{"formula": "amorphous In-Zn oxide (In:Zn = 1:1)", "case": "O atom (bonded to 4 In at 2.13 to 2.40 Å), defect-free, quenched sample 6", "xc": "LAK on r2SCAN geometries", "remark": "such values missed their lab check; a learned potential made the glass", "NQCC C_Q for ¹⁷O [MHz]": 2.08}
{"formula": "amorphous indium-gallium oxide (1:2 In:Ga)", "case": "O atom (bonded to 1 In and 3 Ga at 1.84 to 2.38 Å), defect-free, melt-quenched sample 8", "xc": "r2SCAN with semicore states", "remark": "such values missed their lab check; a learned potential made the glass", "NQCC C_Q for ¹⁷O [MHz]": 3.14}
{"formula": "amorphous Ga-Zn oxide (Ga:Zn = 1:1)", "case": "Ga atom (bonded to 4 O; 3.48 Å from the defect) at an O vacancy (charge 0; the missing O was bonded to 2 Ga and 1 Zn; nearest metals Ga at 1.2 Å, Ga at 1.7 Å, Zn at 2.7 Å, Ga at 3.1 Å and Zn at 3.3 Å)", "xc": "LAK on r2SCAN geometries", "remark": "such values missed their lab check; a learned potential made the glass", "⁷¹Ga QCC (C_Q) [MHz]": 14.4}
{"formula": "hydroxylated monoclinic ZrO2(-111), with 4.5 bridging OH per nm²", "case": "C atom (bonded to 3 H and N; the higher in binding energy of 2 such) of intact adsorbed 1,3-dimethylimidazol-2-ylidene, coverage 0.75 per nm²", "xc": "r2SCAN+rVV10", "remark": "a bond of the surface opens", "C-H bond distance [Å]": 1.09, "C-N bond distance [Å]": 1.46, "vertical distance above the highest heavy atom of the adsorbate-free surface [Å]": 1.7}
{"formula": "tetragonal ordered Mg0.5Zn0.5Se", "sg": "P-4m2", "case": "Ag at the Mg position (AgMg), alloy with ordered site occupancies", "xc": "DFT-HSE06", "remark": "a lower state may be missing", "no-phonon line energy for electron trapping by the defect in charge state 0 [eV]": 2.19, "relaxation energy for electron capture in charge state 0 [eV]": 0.26, "mean phonon energy Eph for capture of an electron by the 0 charge state [meV]": 27, "lower bound on the Huang–Rhys factor S for electron capture in charge state 0": 9.6, "configuration-coordinate crossing-point barrier for electron capture by the 0 charge state [eV]": 3.51, "emission peak energy for radiative electron capture in charge state 0 [eV]": 1.93}
{"formula": "the reaction N2* → 2 N* on Sc/Si-terminated ScSi(010) (axes c < a < b)", "xc": "harmonic transition-state theory on rev-vdW-DF2", "remark": "this method missed its lab check on barriers; a lower minimum than the products' lies just after the saddle; an earlier saddle may be higher; no saddle was found on the path", "log10 of the reverse rate coefficient in s⁻¹ per surface site at 300 °C, for unit coverages of the reacting species": 1.8}
{"formula": "intermediate for Al-N bond breaking in aqueous HF etching of AlN (cluster model AlF2(H2O)-NHAl(OH)2(H2O))", "case": "3 further explicit waters, etchant at 1 mol/L, a path on which the metal first binds the new group; at this point: with the bond whole and a new group other than water on the metal", "xc": "ωB97M-V/SMD//B3LYP-D4", "Al-N Wiberg bond order (bond to the leaving group)": 0.40, "IAO net charge q(Al) of the central atom [e]": 1.50, "IAO charge on the leaving N [e]": -1.03}
{"formula": "vacuum-separated Hf0.5Zr0.5O2 (100) slab containing 6 cation planes and constructed from the antipolar orthorhombic structure (space group Pbca)", "case": "Miller indices referred to a 10.0 × 5.2 × 5.1 Å cell, alternating Hf and Zr planes, 2 NH3 adsorbed per 27 Å² cell on each surface", "xc": "r2SCAN+rVV10", "remark": "not checked against measurements", "surface formation energy (mean of both faces, relative to the crystal and free NH3 at 0 K) [J/m²]": 0.52, "energy measured from the monoclinic (P21/c) bulk and a reservoir of free NH3 at 0 K [meV per cation]": 166.2, "parent-crystal ΔE vs. bulk monoclinic (P21/c) [meV per cation]": 21.6}
{"formula": "Langmuir–Hinshelwood step H2* + F* → HF* + H* on the (211) surface of Ir precovered with 14.6 F per nm²", "case": "surface cell area 1.09 nm²", "xc": "harmonic transition-state theory on optB88-vdW//rev-vdW-DF2", "remark": "the same calculation in rev-vdW-DF2 missed its lab check on clean surfaces' barriers; an adsorbed state may be short-lived; the layer rearranges into a lower form than its reference; the layer has a lower arrangement that the search missed; the layer rearranges into a higher form than its reference, and a lower one may exist", "log10 of the reverse rate coefficient in s⁻¹ per surface site at 300 °C, for unit coverages of the reacting species": -2.1}
{"formula": "the aqueous conversion of [WCl2(OH)4]²⁻ (octahedral, triplet) to [WOCl2(OH)2]²⁻ (trigonal bipyramidal, singlet)", "case": "balanced by liquid water", "xc": "PBE0-D3(BJ)/SMD//B3LYP-D4 with no outer waters", "remark": "not checked against measurements", "ΔG⦵ at 25 °C [kJ/mol]": 45.1}
{"formula": "amorphous AlF3", "case": "ligand transfer F* + BCl3 → Cl* + BFCl2, which hands Cl to a top Al atom (originally bonded to 5 F), 1.39 nm² cell", "xc": "RPBE//r2SCAN+rVV10", "remark": "r2SCAN+rVV10 missed its lab check on barriers; one site of one small amorphous model; the barrier may be largely the molecule's release from another site", "E(TS) − E(adsorbed state) [eV]": 0.45, "ETS − E_separated reactants [eV]": 0.55, "reverse barrier from the adsorbed products [eV]": 0.69, "max_(i<j) (Ej − Ei) along the reaction path, including desorption [eV]": 0.55}
{"formula": "HfCp(NMe2)3 adsorbed on bare β-Ga2O3(010)", "case": "molecular adsorption, coverage 0.73 nm⁻²", "xc": "r2SCAN+rVV10", "remark": "partly dissociated, with a bond stretched by over 18%; the surface is metastable, as it has a lower form; a bond of the surface opens", "adsorbate net charge from Bader analysis [e]": 0.35, "vacuum energy level shift on adsorption [eV]": -0.65}
{"formula": "bixbyite yttria", "case": "Sb at the Y position (SbY), charge +1, spin 1/2, on the Y site with 6 O at a mean 2.28 Å, about C3 symmetry, nucleus: Y with 6 O at 2.23 to 2.40 Å, 3.52 Å from the atom with the most spin, mean of 3 alike", "xc": "PBEsol on HSE06 geometries", "remark": "this charge is never the stable one; the isotropic part lacks core polarization", "⁸⁹Y isotropic hyperfine coupling constant [MHz]": -2.59, "⁸⁹Y uniaxial hyperfine constant (A∥ − a_iso)/2 [MHz]": -0.17}
{"formula": "clean GaN(10-10)", "case": "band of the antisymmetric Ga-N stretch of N bonded to three Ga and Mo (the 3rd highest in wavenumber of 3 such; one mode per cell) at the reacting site after the step MoO2Cl2 → MoO2Cl* + Cl*, cell area 1.0 nm²", "xc": "DFT-PBEsol", "remark": "not checked against measurements; the product may have lower forms", "infrared intensity I⊥ (per cell, field perpendicular to the surface plane) [km/mol]": 11}
{"formula": "NaCl", "sg": "Fm-3m", "case": "in shear on (001) along [110], other stresses relaxed", "xc": "RPBE", "shear stress based on instantaneous area at a shear strain γ of 1.4% [GPa]": 0.17, "shear stress based on instantaneous area at a shear strain γ of 3.5% [GPa]": 0.42, "shear stress based on instantaneous area at a shear strain γ of 7% [GPa]": 0.83, "shear stress based on instantaneous area at a shear strain γ of 10.5% [GPa]": 1.21, "shear stress based on instantaneous area at a shear strain γ of 14% [GPa]": 1.55, "shear stress based on instantaneous area at a shear strain γ of 17.5% [GPa]": 1.83}
{"formula": "a-Nb2O5", "case": "one H2O molecule", "xc": "r2SCAN on r2SCAN+rVV10 geometries", "remark": "not checked against measurements; a learned potential made the glass; for the intact gas, which may also react with the glass; in some cells one of the path's saddles is unconfirmed, so the barrier may be too low, or a lower path may be missing, or what the saddle joins is unconfirmed, or the barrier is only a lower bound for its path, or counted from a lower form of the glass, or the energy may include a settling of the glass", "diffusion energy barrier ΔE_diff (top of the easiest pathway through the glass, with the lowest-energy site as zero), median value for 5 cells [eV]": 1.41}
{"formula": "gas-phase ligand exchange Co(Me-amd)2 + Zn(C2H5)2 → Co(Me-amd)(C2H5) + Zn(Me-amd)(C2H5)", "case": "Me-amd: N,N'-dimethylacetamidinate", "xc": "collision-limit rate theory on ωB97M-V//ωB97X-D3(BJ)", "remark": "not checked against measurements; no saddle was found, and the real rate may be far lower; a ground state's spin is unsure", "decadic logarithm of an upper limit on the probability that a collision results in reaction at 100 °C in the high-pressure limit": -7.6, "decadic logarithm of an upper limit on the probability that a collision results in reaction at 200 °C in the high-pressure limit": -5.8, "decadic logarithm of an upper limit on the probability that a collision results in reaction at 300 °C in the high-pressure limit": -4.6, "decadic logarithm of an upper limit on the probability that a collision results in reaction at 400 °C in the high-pressure limit": -3.7}
{"formula": "the reaction Ru(C2H4)Cp(CO)2* → RuCp(CO)2* + C2H4* on Ru(0001)", "xc": "rev-vdW-DF2", "remark": "this method missed its lab check; a ligand is bound by another atom than usual; an adsorbate's ring lies on the surface, and has nearly left its metal; the path may rise further; only an estimate, as no saddle converged", "activation barrier relative to the adsorbed reactant [eV]": 0.54}
{"formula": "hexagonal GaN (P63mc) with Hf substituting for 6.25% of the Ga atoms (2.7×10²¹ cm⁻³)", "case": "periodically doped with neutral impurities, r2SCAN cell parameters from before doping, excluding SOC", "xc": "TASK on r2SCAN geometries", "remark": "the same calculation in HSE06 missed its lab check; the mass is rough, as the band is strongly mixed", "electron optical effective mass [mₑ]": 0.689, "unscreened Drude plasma energy [eV]": 2.34}
{"formula": "amorphous gallium-zinc oxide (5:1 Ga:Zn)", "case": "O atom (bonded to 3 Ga at 1.86 to 1.98 Å), defect-free, melt-quenched sample 4", "xc": "LAK on r2SCAN geometries", "remark": "such values missed their lab check; a learned potential made the glass", "NQCC C_Q for ¹⁷O [MHz]": 5.76}
{"formula": "hexagonal vanadium aluminum carbide", "sg": "P6_3/mmc", "case": "Ni interstitial (Ni_i)", "xc": "RPBE on r2SCAN geometries", "remark": "not checked against measurements", "Ni defect formation energy (reference: elemental bulk Ni) [eV]": 1.38}
{"formula": "polar orthorhombic (Pca21) Hf0.75Zr0.25O2 with Al on 6.25% of the cation sites and compensating vacancies on 1.56% of the O sites", "case": "fully relaxed, one Hf23Zr7Al2O63 special quasirandom structure (SQS), single-domain, x_1 along the long axis and x_3 along P, with P referenced to fluorite", "xc": "DFT (LDA)", "remark": "not checked against measurements", "C44 [GPa]": 73, "C55 [GPa]": 68, "C66 [GPa]": 109}
{"formula": "splitting of surface-bound Si3H8 into adsorbed SiH3SiHSiH3 and one hydrogen adatom on the silicon-terminated (110) face of Mo3Si precovered with 5.9 iodine atoms per square nanometer", "case": "surface cell area 1.35 nm²", "xc": "optB88-vdW//rev-vdW-DF2", "remark": "the same calculation in rev-vdW-DF2 missed its lab check on clean surfaces' barriers; an adsorbate has partly split; the layer rearranges into a higher form than its reference, and a lower one may exist", "transition-state energy relative to the separately adsorbed products [eV]": 0.27}
{"formula": "Sc", "sg": "P63/mmc", "case": "(10-10) surface, 17.3 Å slab, relaxed in the 1×1 cell, cut between atomic planes 1.92 Å apart, for the outermost Sc atom", "xc": "DFT-r2SCAN", "remark": "a lower, probably false magnetic state was set aside", "outward displacement from the ideal bulk position [Å]": -0.09, "in-plane displacement from the bulk position [Å]": 0.00, "minimum Sc-Sc distance [Å]": 3.202}